Within HSE, a Ga vacancy with added 3 H near the interface of amorphous Al2O3 on amorphous InGaZnO4 (0.4 Å into the amorphous InGaZnO4 from interface 1) (remark: one site in one model; includes a wider rearrangement of the stack; not checked against measurements) is found to have a binding energy (positive if bound) relative to 3 separate atoms of interstitial H 4.7 Å into the amorphous InGaZnO4, Fermi level at mid-gap of amorphous InGaZnO4 of -0.93 eV and a dissociation energy into 3 separate interstitial H atoms 4.7 Å into amorphous InGaZnO4 (positive if bound), Fermi level at the conduction band minimum of amorphous InGaZnO4 of 1.80 eV.